Computed values

Crystal; Space group; System; Method; Total magnetic moment per atom [μ_B/atom]
SrCaCo2O5; No. 47; -; PBEsol; 0.56
Pb2FeNbO6; No. 123; +1.6% biaxial strain in the (001) plane; SCAN; 0.49